PBE0 gives Li3SrGaTe4 in No. 215 a calculated maximum bandgap in the neighbourhood of the Fermi energy of 2.448 eV and a calculated HOMO-LUMO gap of 2.448 eV.
r²SCAN gives the (110) surface of InGa in Pm-3m (12.5 Å film) a work function Φ of 3.95 eV.
BLYP gives the MgAg(11-20) surface in No. 166 (thickness t = 6.0 Å) (remark: doubtful: it includes the strain energy of another functional's geometry) a surface energy γ of 0.54 J m-2.
PBE0 predicts that AlIn5WO12 in P1 has a calculated bandgap of 4.64 eV.
HSE06@PBE predicts that a (001) slab of stishovite (silica) (thickness t = 5.4 Å) has an E_vac − E_VBM of 9.35 eV. In the lab, SiO2 (amorphous) shows an ionisation energy of 9.4 eV.
DFT-LDA predicts that the GeSiO4(001) surface in No. 113 (thickness t = 11.1 Å) has a calculated bandgap of 1.07 eV.
r²SCAN gives the Ir2B3(100) surface in No. 12 (thickness t = 20.9 Å) a work function Φ of 5.39 eV.
GGA-PBEsol predicts that P substituting for Si (site 5 of 5) in CSi5 in P-6m2 (1 in 30) has an average DOS within approximately ±0.4 eV of the Fermi level of 0.185 states/eV per atom.
AM05 predicts that the alpha-aluminum hydride(11-20) surface (thickness t = 9.0 Å) has a CBM depth below vacuum of 4.64 eV.
LAK predicts that SnPbGeSiO8 in No. 3 (remark: doubtful) has a hole eff. mass (directional harmonic avg.) of 2.563 m0.
SevenNet-0 (machine-learned potential) gives ScAgCdAl in F-43m an enthalpy of formation of -0.25 eV/atom.
RPBE predicts that the TiIrO4(010) surface in No. 65 (thickness t = 6.5 Å) (remark: doubtful: it includes the strain energy of another functional's geometry) has a surface energy γ of 0.56 J m-2.
revPBE predicts that the beta-NiMn(110) surface (thickness t = 4.1 Å) has a work function Φ of 4.13 eV.
GGA-PBE predicts that the perovskite gadolinium scandate(100) surface (thickness t = 11.5 Å) has a maximum local spin moment of 6.805 Bohr magnetons.
PBE+D3(BJ) gives an antimony atom occupying a tin lattice site (Sb_Sn) (site 1 of 2) in SnGe4 in No. 8 (site fraction 1/6) (remark: doubtful: it includes the strain energy of another functional's geometry) a substitutional energy of 0.48 eV.
PET-MAD-S 1.6 (machine-learned potential) gives Sn3PbC2Ge2 in No. 160 an enthalpy of formation of 0.74 eV/atom.